Simulation summary

Q: What does SevenNet-l3i5 (machine-learned potential) give for Cu$_{2}$InGaO$_{4}$ (space group P$\bar{3}$m1, No. 164)?
A: The volume is 13 Å³/atom.

Q: What does GLLB-SC give for TiSn$_{2}$S$_{5}$Se (space group P3m1, No. 156)?
A: The hole mass (harmonic mean over directions) is 0.242 m_e.

Q: What does revPBE give for tantalum (space group Fm$\bar{3}$m, No. 225) (remark: doubtful: it includes the strain energy of another functional's geometry)?
A: The energy relative to the P42/mnm structure is 234.5 meV/atom.

Task: estimate the PBEsol result for Sc$_{3}$TiN$_{4}$ (space group Pm$\bar{3}$m, No. 221) (uniaxial strain ε = +3% along [111]).
Answer: volume 11 Å³/atom